Calculated properties

Crystal	Symmetry	Theory	Remark	Result
ZrPt₂S₃Se₃	P3m1, No. 156	r2SCAN+D3(BJ)	without LO-TO splitting	maximum zone-center phonon frequency (no LO-TO splitting) 331 cm^-1
ScGa₂N₃	Cmc2₁, No. 36	r²SCAN	-	unit-cell parameter a 3.286 Å; unit-cell parameter b 17.33 Å; c 5.171 Å; mass per unit volume 5.107 g/cc; avg. NN distance rNN 1.971 Å